DFT results

With DFT-PBE, we obtain for Cs2TiPAs in Immm a magnetic moment per atom of 0.2 μ_B/atom.
With DFT-PBE, we obtain for PbVO2Se in P4/mmm a magnetic moment per atom of 0.2 μ_B/atom.